1. third transition state for cleavage of the Ti–O bond in the TiO$_2$ cluster model Ti(OH)$_3$-OTi(OH)$_3$ by HF$_2$⁻ in aqueous solution, 4 further explicit waters, etchant at 1 mol/L, a path on which the metal first binds the new group; at this point: Ti-O breaks: ωB97M-V/SMD//B3LYP-D4 Ti-O Wiberg bond order (bond to the leaving group) 0.06, intrinsic atomic orbital charge on the central Ti 1.43 e, intrinsic atomic orbital charge on the leaving O -0.69 e